| crystal | space group | case | functional | remark | result | experiment |
|---|---|---|---|---|---|---|
| Sr2Pd3As3 | Immm | (116) surface | r2SCAN | - | electron work function 3.77 eV | - |
| Mo2GaC MAX phase | #194 | - | LDA | - | atomic volume 12.8 Å^3/atom | - |
| CaTiPd6 | #123 | B at an interstitial site | r2SCAN | - | binding energy for single-B insertion 1.62 eV; volume occupied by a single inserted B atom 8.6 Å³; change in total magnetization of the cell upon insertion of one B atom 0.00 μ_B | - |
| HfSeS | #156 | - | QSGW with the vertex | - | vertex-corrected QSGW band gap 1.81 eV; Eg^dir (QSGW + vertex) 2.85 eV | - |
| Sr22Nb10O47 | #1 | - | r2SCAN | - | atomic volume 14.9 Å^3/atom | - |
| Mn4Co3 | #148 | - | r2SCAN | - | minimum site-exchange energy of two unlike atoms -0.04 eV | - |
| Ag2PbSe2 | #164 | - | HSE06 | - | calculated minimum direct energy gap 1.08 eV; calculated band gap with SOC 0.74 eV | - |
| Na3Ni2SbO6 | C2/m | - | r2SCAN | - | total magnetic moment per atom 0.00 μ_B/atom | - |
| Sn(SCN)F | #62 | (001) surface | the study of adsorption in HSE06 (starting from r2SCAN+rVV10's structures) | - | adsorption energy E_ads of CO calculated with the HSE06 hybrid functional -0.02 eV | - |
| scandium(III) oxide | #167 | substitutional Zn impurity at the Sc site | the study of a defect (r2SCAN, along one configuration coordinate) | - | defect emission linewidth (FWHM) at T = 300 K 0.59 eV; Huang-Rhys factor of the defect 12.8 | - |
| antiperovskite Mn3SnN | #221 | - | r2SCAN | the magnetic order is undecided | total magnetic moment per atom 0.72 μ_B/atom | saturation moment per atom = 0.396 μB (perovskite, ferromagnetic, per Mn atom) |
| Cd4TeSeS2 | I-4 | - | G0W0 with spin-orbit coupling | - | calculated energy band gap 1.78 eV | - |
| Y2NiIn2Sn4 | #65 | - | r2SCAN+rVV10 | - | atomic volume 23.8 Å^3/atom | - |
| zinc metagermanate | #62 | start: r²SCAN, carriers: electrons | G₀W₀@r2SCAN | - | me* (G0W0, lightest direction) 0.25 m₀; largest principal electron effective mass (G₀W₀) 0.27 m₀; assured electron density-of-states effective mass (G0W0) 0.26 m₀; G0W0 Fermi surface complexity factor for electrons 1; assured G₀W₀ conduction-band complexity factor 1 | - |
| K3OI | #221 | - | HSE06 | - | calculated minimum direct energy gap 2.37 eV | - |
| Nb7Ni6 | R-3m | (0001) surface | the study of adsorption in the RPA (on RPBE's orbitals and structures) | - | E_top − E_other for CO (RPA, most favorable other site) 1.01 eV | - |
| Nb5Ge4 | #62 | (100) surface | r2SCAN | - | E_surf 1.62 J/m^2 | - |
| olivine-type lithium zinc iodide | - | - | r2SCAN+rVV10 | - | calculated minimum direct energy gap 3.75 eV | - |
| CuZn3O(PO4)2 | C2/m | (11-1) surface | r2SCAN | - | E_surf 0.58 J/m^2 | - |
| ZrTaS4 | P2/m | (001) surface | r2SCAN+D4 | - | electron work function 5.30 eV | - |
| Ca2PbSnTe4 | #123 | - | r2SCAN+rVV10 | - | minimum site-exchange energy of two unlike atoms -0.01 eV | - |
| Hf3O | #167 | (0001) surface | RPA, on RPBE's structures | - | CO adsorption energy E_ads calculated within the random-phase approximation (RPA) -2.63 eV | - |
| Co10GaB3 | Fm-3m | interstitial C | r2SCAN | with one B atom pushed out of its site, with the framework broken | binding energy for single-C insertion -1.47 eV | - |
| Ti5Nb2O14 | #136 | - | HSE06 | - | calculated minimum direct energy gap 0.08 eV | - |
| Ba2Ni3N2 | #41 | (010) surface, treated as non-magnetic | r2SCAN | - | E_surf 0.65 J/m^2 | - |
| Ta3W2 | #139 | (107) surface | PBEsol | - | electron work function 4.52 eV | - |
| Ga4BiAs3 | #215 | - | r2SCAN+rVV10 | - | elongation of the equilibrium crystal shape 1; Wulff shape flatness 1; area fraction of the dominant facet family in the Wulff shape 96 %; surface energy weighted by Wulff facet area fractions 0.684 J/m^2; energy of formation of a 5 nm nanocrystal -0.136 eV atom⁻¹; sphericity (Wulff construction) 0.92 | - |
| Ti4In2CN | #164 | (10-10) surface, slab: large | RPBE | - | DFT (RPBE) adsorption energy for H* -0.43 eV; RPBE adsorption energy of OH -1.141 eV; ΔE(*H) − ΔE(*OH) (GGA-RPBE) 0.71 eV | - |
| Hf2N2S | #71 | - | r2SCAN | - | atomic volume 16.6 Å^3/atom | - |
| Co2Ir | Cm | dilute Li solute | r2SCAN | - | dissolution energy of lithium 0.08 eV; solution energy of Li referenced to its chemical potential at saturation 0.87 eV; volume change per Li solute atom 1.1 Å³ | - |
| ScNiP | #62 | - | PBEsol | - | G 102 GPa; modulus of elasticity 253 GPa | - |
| In6Se7 | P21/m | - | r2SCAN+rVV10 | - | formation energy -0.64 eV atom⁻¹ | - |